We ran DFT-r2SCAN on Ta2CrB2 [P4/mbm] and found that its incompressibility is 296 GPa.
We ran r2SCAN+U on hexagonal KNiCl$_{3}$ [P6$_{3}$/mmc] and found that its m$_{e}$* (∥ ab) is 6.8 m_e and its electron effective mass m$_{e}$* along the c direction is 28 m_e.
We ran DFT-r2SCAN on monoclinic La$_{5}$Zn$_{2}$Sn$_{5}$ [C2/m] and found that its distance between the nearest zinc and tin atoms is 2.67 Å, its minimum Sn–Sn interatomic distance is 3.09 Å, its distance between the nearest lanthanum and tin atoms is 3.28 Å and its distance between the nearest lanthanum and zinc atoms is 3.29 Å.
When monoclinic Y$_{2}$MnF$_{8}$ [C2/m] is calculated with DFT-HSE06, the theoretical energy gap is 7.1 eV.